First-principles data

GW (G0W0 from PBEsol) predicts that Au2WS4 (P-42m) has a computed smallest direct gap of 1.764 eV.
r²SCAN predicts that SnSi2 (I-4m2) (biaxially strained by +1.6% in the (110) plane, cell otherwise fixed) has an energy relative to the unstrained cell of 6.439 meV/atom and a mean in-plane stress, positive in tension of 2.538 GPa.
MACE-MPA-0 (machine-learned potential) predicts that B1 aluminium phosphide has an energy relative to the wurtzite structure of 289.3 meV/atom.
PET-MAD-S 1.6 (machine-learned potential) predicts that Al3In3P3Sb2As (P1) has a longitudinal speed of sound in a polycrystal of 4.771 km/s, a transverse speed of sound in a polycrystal of 2.661 km/s and an elastic Debye temperature of 297.9 K.
PET-OMAD-S (machine-learned potential) predicts that rock-salt CsCl (Fm-3m) (-1% biaxial strain in the (001) plane) has an energy relative to the unstrained cell of 0.999 meV/atom and a mean in-plane stress, positive in tension of -0.407 GPa.
PBE gives orthorhombic tridymite (silicon dioxide) (C222_1) (-0.75% strain applied along the [100] axis) a longest distance from Si to its first shell of neighbours of 1.627 Å and a mean transverse strain of -0.093 %.
SevenNet-0 (machine-learned potential) gives Ti2LaCsO6 (P4/mmm) a lowest optical phonon at the zone centre (negative if imaginary) of -257.0 cm⁻¹.
PBE+U gives Mn2VSrO7 (Pmmn) a formation energy of -2.15 eV/atom.
WC+SOC predicts that a nanosheet of ZrSSe (ε_biax = -0.8% in plane) has a hole mass (harmonic mean over directions) of 0.175 m_e.
LDA gives SnRuSr2O6 (I4/m) a formation energy of -2.37 eV/atom.
PBEsol predicts that Tl2CaLi (F-43m) has a volume of 24.8 Å³/atom.
r²SCAN gives HfV2ZrSi4 (Pmm2) (under 4 GPa pressure) a density of 6.597 g/cm³, a mean distance to the nearest neighbour of 2.515 Å and a mean distance from the V site to its 12 nearest neighbours of 2.814 Å.
PBEsol gives WSiGe (P3_212) a volume of 14.1 Å³/atom.
PBE gives MoHfN2 (P-6m2) (-1.5% (0001) biaxial strain) a strain normal to the (0001) plane of 0.710 %.
EAM (force field) predicts that C11b Ni2Ta (+1.5% (100) biaxial strain) has a lowest optical phonon at the zone centre (negative if imaginary) of 161.8 cm⁻¹.
SevenNet-0 (machine-learned potential) predicts that Ga2La2P2SbAs (Pmm2) has a lowest optical phonon at the zone centre (negative if imaginary) of -47.33 cm⁻¹.
MS2 gives a sheet of W2Mo2S5Se3 (+1.2% uniaxial strain in its plane, at right angles to a shortest lattice vector) (remark: doubtful) an ionization energy of 5.47 eV.
PET-OMat-S (machine-learned potential) predicts that FeMnSb (P4/nmm) has a shear modulus (Hill average) of 35.43 GPa, a Young's modulus (Hill average) of 93.51 GPa, an elastic constant C11 of 146.7 GPa, an elastic constant C12 of 40.22 GPa, an elastic constant C13 of 63.95 GPa and an elastic constant C33 of 152.0 GPa.
HSEsol predicts that ReWTe4 (P-6m2) (under 0.5 GPa pressure) has a net magnetic moment of 0.15 μB/atom.
LDA gives GaInTe2 (P-6m2) a formation energy of -0.28 eV/atom.
PBEsol gives Ga2Al3PAs4 (R3m) a mean electron effective mass of 0.34 m_e.
PBE0@PBE gives a nanosheet of molybdenum(IV) sulfide (MoS2) a computed smallest direct gap of 2.987 eV.
MACE-MPA-0 (machine-learned potential) gives AlWNb (P-6m2) (remark: doubtful: the cell is unstable against strain in DFT) an elastic constant C11 of 280.0 GPa, an elastic constant C12 of 168.2 GPa, an elastic constant C13 of 105.1 GPa, an elastic constant C33 of 355.1 GPa and an elastic constant C44 of -25.81 GPa.
SevenNet-0 (machine-learned potential) predicts that KGeI2Br (P4/mmm) (remark: without LO-TO splitting) has a highest zone-center phonon frequency of 64 cm-1.
PBE gives L10 ZnPt (P4/mmm) (-2% (001) biaxial strain) a strain normal to the (001) plane of 2.771 %.
LDA predicts that Hf3Sr2BaO9 (P4/mmm) (remark: doubtful: it includes the strain energy of another functional's geometry) has a formation energy of -3.68 eV/atom.
rev-vdW-DF2 gives TiWP2Cl2 (P-6m2) a density of 5.839 g/cm³, a mean distance to the nearest neighbour of 2.537 Å, a lattice constant a of 3.002 Å, a lattice constant c of 13.28 Å and a mean distance from the Ti site to its 6 nearest neighbours of 2.540 Å.
r2SCAN+D3(BJ) gives TiV (Cmmm) a volume of 14.7 Å³/atom.
EAM (force field) gives CoFe3 (R-3m) (-0.5% strain applied along the [11-20] axis) a volume of 11.6 Å³/atom.
LDA predicts that hcp Co (P63/mmc) has a lattice constant a of 2.429 Å, a lattice constant c of 3.915 Å, a density of 9.787 g/cm³, a mean distance to the nearest neighbour of 2.408 Å and a shortest distance from Co to another atom of 2.408 Å. Measurements on it find a = 2.5 Å and a density of 8.9 g/cm³ (α, hexagonal).
PET-OMat-S (machine-learned potential) gives GaAlSe3 (Imma) (remark: without LO-TO splitting) a highest zone-center phonon frequency of 345 cm-1.
PBEsol predicts that InLi2Tm (Fm-3m) (at the lattice parameters of TmAu2In) has a mean distance to the nearest neighbour of 2.980 Å and a mean distance from the Li site to its 8 nearest neighbours of 2.980 Å.